[HISS] BaAg2SiSe4 [I-42m], +0.5% biaxial strain in the (001) plane: average volume per atom = 26.4 A^3/atom
[LDA] trigonal ZrPb2S5Se [P3m1], lattice parameters set to ZrSn2S5Se values: calculated Eg = 0.00 eV
[PBEsol+D3(BJ)] monoclinic AlGaPBi [Cc]: ΔH_mix relative to Al2PBi (I-42d) and Ga2PBi (I-42d) = 2.785 meV per atom
[r2SCAN+rVV10] monoclinic PdGeSe4 [P2/m]: average volume per atom = 22.5 A^3/atom
[HSE06] cubic GaB3N4 [P-43m]: average volume per atom = 7.1 A^3/atom
[SevenNet-l3i5 (machine-learned potential)] triclinic SnPbCl4 [P-1]: GH = 5.85 GPa, E_Hill = 14.53 GPa, maximum zone-centre phonon frequency ω_max of the modelled cell = 207.0 cm⁻¹, ΔH_mix relative to PbCl2 (P21/m) and SnCl2 (P21/m) = 0.327 meV per atom, Poisson's ratio (Voigt–Reuss–Hill average) = 0.242, polycrystalline longitudinal sound velocity = 2.030 km/s
[HSE06] cubic Mg4LaY [F-43m]: electronic density of states near the Fermi level (within about 0.2 eV) = 0.778 states/eV per atom
[LDA] cubic Pb2AlNbO6 [Fm-3m]: CBM effective mass = 0.55 m₀
[DD-RSH-CAM] triclinic POF [P1]: calculated Eg = 7.91 eV
[LDA] cubic ScPtCuIn [F-43m]: ΔHf = -0.69 eV atom⁻¹
[B1WC] Li4SrSb2 [R-3m]: average volume per atom = 22.6 A^3/atom
[HSE06] WNbC [P-3m1]: electronic density of states near the Fermi level (within about 0.2 eV) = 0.326 states/eV per atom